DFT results

Compound, Symmetry, Theory, V/N [A^3/atom]
tetragonal RuNiAl2, P4/mmm, PET-MAD-S 1.6 (machine-learned potential), 12.6